DFT results

DFT (r2SCAN) gives WCo6Ga in Fm-3m a bulk modulus of 200 GPa.